Simulation summary

crystal	system	functional	remark	mean zirconium–ligand distance [Å]	d_min of Zr bonds [Å]	effective coordination number of Zr	maximum displacement of zirconium atoms from their ideal sites [Å]	maximum displacement of oxygen atoms from their ideal sites [Å]
La/Na-substituted SrZrO₃ in the perovskite structure (1 Sr-site La and 1 Sr-site Na per 8 f.u.)	configuration: lowest-energy found, stress: none, space group: Pm	r2SCAN+rVV10	not checked against measurements	2.097	2.061	6	0.07	0.54